Computed values

Within LDA, SrRu$_{2}$O$_{6}$(10$\bar{1}$1) surface (P$\bar{3}$1m, No. 162) (13.5 Å film) is found to have an E$_{vac}$ − E$_{F}$ of 4.99 eV.

Within r²SCAN+rVV10, TiAu$_{2}$Al(110) surface (P4/mmm, No. 123) (8.6 Å film) is found to have an E$_{vac}$ − E$_{F}$ of 4.45 eV.

Ca$_{6}$Pd$_{5}$Ag(010) surface (Cmmm, No. 65) (7.4 Å film) was studied in HSE06, where its E$_{vac}$ − E$_{F}$ equals 3.03 eV.

Within BEEF-vdW, iron(0001) surface (R$\bar{3}$m, No. 166) (19.3 Å film) is found to have an E$_{vac}$ − E$_{F}$ of 5.33 eV. In the lab, Fe (Im-3m) shows a work function of 4.63 eV (approximate, photoelectric threshold).

BaIr$_{4}$Ge$_{6}$(001) surface (I$\bar{4}$2m, No. 121) (4.5 Å film) was studied in HSE06, where its E$_{vac}$ − E$_{F}$ equals 4.83 eV.

Within HSE06+D3(BJ), a two-dimensional structure of Zr$_{3}$TaS$_{8}$ (R$\bar{3}$m, No. 166) (3 layers) is found to have an E$_{vac}$ − E$_{F}$ of 5.27 eV.

Within HSE03, PtNi$_{2}$Si$_{4}$(11$\bar{2}$0) surface (R$\bar{3}$m, No. 166) (9.2 Å film) is found to have an E$_{vac}$ − E$_{F}$ of 4.95 eV.

Within r²SCAN+SOC, Pd$_{6}$Cu$_{2}$Ge(100) surface (C2/m, No. 12) (8.0 Å film) is found to have an E$_{vac}$ − E$_{F}$ of 4.57 eV.

Ca$_{2}$Pd$_{2}$Cu(100) surface (Fdd2, No. 43) (4.8 Å film) was studied in r2SCAN, where its E$_{vac}$ − E$_{F}$ equals 3.23 eV.

Within TASK, a Pb$_{As}$ center in a sheet of AsP (1 in 16) (remark: doubtful: a missing or small moment may come from starting with too little spin, or none) is found to have an E$_{vac}$ − E$_{F}$ of 5.57 eV.

WC-type hafnium monosulfide(11$\bar{2}$0) surface (8.4 Å film) was studied in TASK, where its E$_{vac}$ − E$_{F}$ equals 2.99 eV.

Within r2SCAN, In$_{2}$PAs(11$\bar{2}$0) surface (P$\bar{6}$m2, No. 187) (9.7 Å film) is found to have an E$_{vac}$ − E$_{F}$ of 5.25 eV.

A (100) film of NiAl2 (about 13 Å thick ({111} on the underlying cubic axes), with Ga for the outermost Al) was studied in LDA, where its E$_{vac}$ − E$_{F}$ equals 4.73 eV.

Within MS0, NiCuAl$_{4}$(10$\bar{1}$0) surface (P$\bar{3}$m1, No. 164) (7.3 Å film) is found to have an E$_{vac}$ − E$_{F}$ of 4.25 eV.

A (100) film of Sr4Sb2N (about 10 Å thick (on the ordered crystal's own axes)) was studied in HSEsol+SOC, where its E$_{vac}$ − E$_{F}$ equals 3.70 eV.

hcp barium metal(10$\bar{1}$0) surface (15.0 Å film) was studied in optB88-vdW, where its E$_{vac}$ − E$_{F}$ equals 2.51 eV. As measured, Ba (bcc, Im-3m) has a work function of 2.52 eV.

TiPd$_{2}$In(11$\bar{2}$0) surface (P6$_{3}$/mmc, No. 194) (8.7 Å film) was studied in HSE06, where its E$_{vac}$ − E$_{F}$ equals 4.14 eV.

Within r2SCAN, a film with its surfaces parallel to the (110) planes of Ni$_{4}$Zn (about 12 Å thick ({210} on the underlying cubic axes), with Co for the outermost Ni) is found to have an E$_{vac}$ − E$_{F}$ of 4.25 eV.

Hf$_{2}$TaSi$_{2}$(100) surface (P4/mbm, No. 127) (16.9 Å film) was studied in HSE06, where its E$_{vac}$ − E$_{F}$ equals 3.96 eV.

Y$_{2}$PdGa(110) surface (Fm$\bar{3}$m, No. 225) (12.4 Å film) was studied in HSE06, where its E$_{vac}$ − E$_{F}$ equals 3.46 eV.

The (101) surface of BaScSi (P4/nmm) (8.0 Å film) was studied in TM, where its E$_{vac}$ − E$_{F}$ equals 3.41 eV.

The (010) surface of CoCu2Al4 (Cm) (5.5 Å film) was studied in PBEsol, where its E$_{vac}$ − E$_{F}$ equals 4.19 eV.

Within r2SCAN, SrPtIn(001) surface (P2$_{1}$3, No. 198) (14.0 Å film) is found to have an E$_{vac}$ − E$_{F}$ of 3.57 eV.

A (001) film of FeCoNi (about 11 Å thick (on the ordered crystal's own axes), with Mn for the outermost Fe) was studied in HISS (remark: doubtful: the cells may be in different spin or electronic states, so their differences needn't come from the stated change), where its E$_{vac}$ − E$_{F}$ equals 3.64 eV.

Within HSEsol+SOC, a film with its surfaces parallel to the (110) planes of Sc$_{5}$GeS$_{4}$ (about 12 Å thick ({210} on the underlying cubic axes)) is found to have an E$_{vac}$ − E$_{F}$ of 2.51 eV.

Within LDA, MoPt$_{4}$(100) surface (I4/m, No. 87) (15.5 Å film) is found to have an E$_{vac}$ − E$_{F}$ of 5.58 eV.

Ag$_{3}$Cu(100) surface (P4/nmm, No. 129) (5.7 Å film) was studied in HSE06, where its E$_{vac}$ − E$_{F}$ equals 4.09 eV.

A sheet of ZrTi2SnSe8 (P2/m) (1 layer) was studied in rev-vdW-DF2 (remark: doubtful), where its E$_{vac}$ − E$_{F}$ equals 5.70 eV.

Within optPBE-vdW, a film with its surfaces parallel to the (11$\bar{2}$0) planes of In$_{2}$CoNiSb$_{2}$ (about 9 Å thick ({110} on the underlying cubic axes), with Ag for the outermost Co) (remark: doubtful) is found to have an E$_{vac}$ − E$_{F}$ of 4.37 eV.

Zr$_{3}$NbGa$_{2}$C$_{2}$(11$\bar{2}$0) surface (P3m1, No. 156) (8.1 Å film) was studied in HLE17, where its E$_{vac}$ − E$_{F}$ equals 3.33 eV.

Within r²SCAN+D3(BJ), the (001) surface of Y2Au (Pnma) (13.3 Å film) is found to have an E$_{vac}$ − E$_{F}$ of 2.84 eV.

Within HSE06, the (110) surface of Mg2RhAu (Fm-3m) (4.5 Å film) is found to have an E$_{vac}$ − E$_{F}$ of 3.80 eV.